Formula	Space group	System	Method	Calculated smallest valence-to-conduction band gap at the same k-point [eV]	experimental value
rocksalt zinc(II) oxide	No. 225	(001) plane strained biaxially by +1.5%	GLLB-SC	2.868	unstrained ZnO (wurtzite, P63mc): band gap = 3.2 eV
2H-copper(I) aluminate	No. 194	P = 15 GPa	GW (G0W0 from PBEsol)	3.422	-
RbBr₂Cl	No. 123	-	HSE06@PBE	2.888	-
cubic barium titanium oxide	-	-	LDA (VWN)	1.842	band gap = 3.41 eV (thermal gap from high-temperature equilibrium conductivity (above 600 C), conductivity minimum vs PO2)
ZrTiSe₄	No. 115	-	r2SCAN	0.329	-
Pb₂Bi₂Se₅	No. 164	under biaxial strain of +2% in the (0001) plane, other dimensions fixed	HSE06@PBE	0.874	-
SnZnSSe	-	ultrathin sheet, +2% in-plane uniaxial strain perpendicular to the shortest lattice vector	HSE06	1.305	-
SnGeSiN₄	No. 6	-	PBE	1.557	-
CaFCl	No. 194	(112̄0) plane strained biaxially by -1%	HSE06@PBE	7.194	-
Li2SnWO6	P4/m	at 2.5 GPa	HSE06	3.773	-
Pb2AlBiO6	Fm-3m	at 4 GPa	HSE06@PBE	1.985	-
ScInN₂	No. 123	-	GW (G0W0 from PBE)	1.762	-
CdZnTe2	P3m1	-	HSE06@PBE	1.602	-
Ti₂N₂FBr	-	ultrathin sheet, +1% in-plane biaxial strain	HSE06	1.593	-
zincblende zinc(II) sulfide	-	under biaxial strain of +1% in the (111) plane, other dimensions fixed	PBE	2.026	unstrained ZnS (β, F-43m): band gap = 3.6 eV (0 K)
Al₃PAs₂	No. 156	-	GW (G0W0 from LDA)	2.552	-